Formula; Space group; Functional; Remark; ΔE_mix vs. C222 Fr2Cu2TiTe4 and C222 Fr2Ag2TiTe4 [meV atom⁻¹]
Fr2CuAgTiTe4; C222, orthorhombic; hybrid DFT (HSE06); doubtful: it includes the strain energy of another functional's geometry; -0.270